DFT results

With DFT (LDA), we obtain for Ca1 Ni3 Zn2 (No. 191) a computed energy band gap of 0.0 eV.
Calculations on Au1 Ni1 (No. 129) with DFT (r2SCAN) yield a minimum optical phonon frequency ω_min at the Γ point (imaginary modes negative) of 67.53 cm⁻¹.